| formula | space group | method | refractive index n<sub>a</sub> at 589 nm | index of refraction along b at a wavelength of 589 nm | n (E ∥ c, λ = 589 nm) |
|---|---|---|---|---|---|
| orthorhombic ZnSr<sub>2</sub>Te<sub>3</sub> | #62 | r2SCAN+rVV10 shifted to the HSE06 gap | 2.84 | 2.82 | 2.84 |